DFT results

Pb$_{2}$Fe (space group #140) / r2SCAN / transverse elastic wave velocity in the polycrystal: 1.516 km s⁻¹ / Debye characteristic temperature from elastic data: 177.7 K
HfSnK$_{2}$Te$_{2}$Se$_{2}$ (space group #10) / PBEsol / transverse elastic wave velocity in the polycrystal: 1.972 km s⁻¹ / Debye characteristic temperature from elastic data: 208.2 K
Sn$_{2}$In$_{2}$IBr$_{5}$ (space group #8) / PET-MAD-S 1.6 (machine-learned potential) / transverse elastic wave velocity in the polycrystal: 0.858 km s⁻¹ / Debye characteristic temperature from elastic data: 85.91 K
Au$_{3}$La$_{3}$SbAs$_{2}$H$_{3}$ (space group #146) / PBEsol / transverse elastic wave velocity in the polycrystal: 2.218 km s⁻¹ / Debye characteristic temperature from elastic data: 276.5 K
Sr6Ir3Zn2Cd (space group Cm) / r2SCAN / transverse elastic wave velocity in the polycrystal: 1.307 km s⁻¹ / Debye characteristic temperature from elastic data: 135.0 K
SnAlPt (space group #216) / PET-OMAD-S (machine-learned potential) / transverse elastic wave velocity in the polycrystal: 1.751 km s⁻¹ / Debye characteristic temperature from elastic data: 219.1 K
CdPb3SSeTe2 (space group Cm, #8) / PBEsol / transverse elastic wave velocity in the polycrystal: 1.597 km s⁻¹ / Debye characteristic temperature from elastic data: 169.5 K
In$_{2}$BaTe$_{2}$Se$_{2}$ (space group #5) / BEEF-vdW / transverse elastic wave velocity in the polycrystal: 1.542 km s⁻¹ / Debye characteristic temperature from elastic data: 153.5 K